DFT results

Task: estimate the HSE06 hybrid DFT result for P at the N position (P(N)) (site 1 of 4) in InAl2N2As (No. 8) (1 out of 12).
Answer: density of states within about 0.4 eV of the Fermi level 0.031 states/eV per atom

Q: What does DFT-LDA give for Au2Cu4MgZn intermetallic (No. 21)?
A: The density of states within about 0.4 eV of the Fermi level is 0.292 states/eV per atom.

Task: estimate the r2SCAN meta-GGA result for ThSi2-type YSi2 (I41/amd).
Answer: density of states within about 0.4 eV of the Fermi level 0.425 states/eV per atom

Q: What does DFT (PBEsol) give for Pt substituting for Au (14-fold site) in CaAu6Si2 (P4/mmm) (1 in 24)?
A: The density of states within about 0.4 eV of the Fermi level is 0.286 states/eV per atom.